DFT results

| Formula | Symmetry | Case | Method | Result |
|---|---|---|---|---|
| Mn7CrCo | Fmm2 | - | MACE-MPA-0 (machine-learned potential) | shear modulus (Hill average) 52.81 GPa; Young's modulus (Hill average) 135.9 GPa; highest zone-centre vibration of the computed cell 194.5 cm⁻¹; Poisson's ratio (Hill average) 0.287; longitudinal speed of sound in a polycrystal 4.650 km/s; transverse speed of sound in a polycrystal 2.541 km/s |
| Mn2FeSn | F-43m | (110) surface, 4.2 Å film | DFT (LDA) | work function 4.10 eV |